Calculated properties

With WC, we obtain for the Al₃Cu₃Pt₄(112̄0) surface (#156) (slab thickness = 4.2 Å) (remark: doubtful: it includes the strain energy of another functional's geometry) a surface energy of 1.7 J m-2. With DFT-HSE06, we obtain for the Sc₂NO(001) surface (#15) (slab thickness = 11.1 Å) (remark: doubtful: it includes the strain energy of another functional's geometry) a surface energy of 1.3 J m-2. Calculations on the Cd₂Th(112̄0) surface (#191) (slab thickness = 10.0 Å) with PET-OMat-S (machine-learned potential) yield a surface energy of 0.9 J m-2. Calculations on the Al₃Ga₂Mg₂(100) surface (#12) (slab thickness = 4.7 Å) with DFT-PBEsol yield a surface energy of 0.9 J m-2.